Simulation summary

crystal; space group; system; theory; remark; result
intermetallic Ru3IrGa4; R-3m; -; rMS-RPBEl; doubtful: it includes the strain energy of another functional's geometry; formation energy -0.4 eV/atom
LaY3Ag2; P4/mmm; +2.4% uniaxial strain along [110]; r²SCAN; -; mean transverse strain -0.742 %